First-principles data

Formula, Case, Theory, Remark, Result
the gas-phase reaction Ca(NMe2)2 → CaH(NMe2) + MeN=CH2, -, ωB97M-V//PBE0-D3(BJ), not checked against measurements; the saddle lies below the separated products, activation enthalpy at 298 K (one step) 88.5 kJ/mol; Gibbs energy of activation at 298 K and 1 bar (one step) 86 kJ/mol; Gibbs energy of activation at 500 K and 1 bar (one step) 85 kJ/mol; Gibbs energy of activation at 700 K and 1 bar (one step) 83 kJ/mol
N solute at the (11-23)[1-100] STGB in hcp Ru, segregant areal density 1.21 nm^-2, GGA-PBEsol, the same calculation in r2SCAN missed its lab check, segregation energy from its most stable site in bulk Ru (negative if bound) (most stable site) -1.59 eV
bare AlN(10-10), "surface Al atom (bonded to 3 N, and to Cl of the adsorbate; level with the adsorbate-free surface's top heavy atom; Al-N 1.79 to 1.92 Å, Al-adsorbate Cl 2.51 Å) beside reacted AlCl3 (split into AlCl2 (on Al and N) and Cl (on Al)), coverage 1.08 per nm²", PBEsol ΔSCF on r2SCAN+rVV10 geometries, "its lab check passed, but had no case like this; its calibration, in a metal, may not carry over; other products may be lower", "core-level Al 2p3/2 binding energy (from the vacuum level of the adsorbate-free surface, calibrated to one measured line) 78.17 eV"
hexagonal CdS, "Li replacing Cd, using elemental reference phases for the atomic chemical potentials", r2SCAN+rVV10 with HSE06 band edges, not checked against measurements, formation energy with Fermi level in mid gap -0.24 eV; most stable charge with Fermi level in mid gap -1 e
"BF3 on hydroxyl-covered rutile SnO2 (110) with μ1-OH and bridging OH densities of 4.7 and 4.7 nm⁻², respectively", associative (non-dissociative) adsorption at 0.78 nm⁻², HSE06-D3//r2SCAN+rVV10, not checked against measurements; depends on the slab's thickness; a bond of the surface opens, adsorption energy (negative if bound) -1.24 eV
H at an interstitial site in amorphous In-Ga oxide (In:Ga = 3:1 at. ratio), "model 3 (180 atoms/cell), Fermi level at EC, reservoir ½H2", HSE06 (relaxed in HSE06), a learned potential made the glass; not checked against measurements, "formation energy at the most stable site (charge +1) -1.33 eV; formation energy at the most stable site (charge -1, counting only the hydride at -1) 1.18 eV; formation energy at the most stable site (charge -1, as a hydroxyl beside two trapped electrons) 0.62 eV"
bilayer of a-Al2O3 on top of a-In3GaZn2O8, Zn atom (bonded to 4 O at 1.90 to 2.29 Å; 2.2 Å from the defect's centre; 3.3 Å into the amorphous In3GaZn2O8 from the interface) at an O vacancy (charge +2; 2.8 Å into the amorphous In3GaZn2O8 from the interface) in a stack, HSE06 ΔSCF, atoms' shifts narrowly missed their lab check; one small model of the interface; includes a wider rearrangement of the stack; atoms move off their sites, core-level Zn 2p binding-energy shift (relative to the same atom without the defect) 1.09 eV
gaseous Cr(CO)3, name: tricarbonylchromium, r2SCAN-D4//ωB97X-D3(BJ), a ground state's spin is unsure, vertical ionization energy 7.07 eV; adiabatic ionization energy 6.64 eV